Calculated properties

According to transition-state theory on r2SCAN+rVV10 with PBEsol's prefactor, an isolated Co adatom on Ru(0001) whose top layer contains Ag at a fraction of 1/4 (remark: not checked against measurements; the slab's magnetism may be an artefact; the added element's arrangement is assumed) has a rate constant k_hop(25 °C) per path, easiest direction of 1.0 s⁻¹, a rate constant k_hop(100 °C) per path, easiest direction of 350 s⁻¹, a rate constant k_hop(250 °C) per path, easiest direction of 280000 s⁻¹ and a rate constant k_hop(400 °C) per path, easiest direction of 1.1e+07 s⁻¹.